{"formula": "amorphous InGaZnO4", "case": "In atom (bonded to 6 O; 3.49 Å from the defect) at an O vacancy holding one H (charge +1; as H on metal; the missing O was bonded to 1 In, 1 Ga and 2 Zn; nearest metals Ga at 1.9 Å, In at 2.3 Å, Zn at 2.6 Å, Zn at 3.1 Å and In at 3.6 Å)", "xc": "DFT-r2SCAN", "remark": "not checked against measurements; a learned potential made the glass; includes a lasting rearrangement of the glass; without the cell's charged background, about 0.2 eV higher per unit of positive charge; with the core hole its sign may differ", "initial-state In 1s binding-energy shift (relative to its element's mean in the defect-free film) [eV]": -0.03, "initial-state In 1s binding-energy shift (relative to the same atom without the defect) [eV]": 0.12}